First-principles data

Calculations on Fr2PbF6 (P-3m1) with DFT-r2SCAN yield a mean Bader charge (Fr) of 0.96 e, a mean Bader charge (Pb) of 2.47 e and a mean Bader charge (F) of -0.73 e.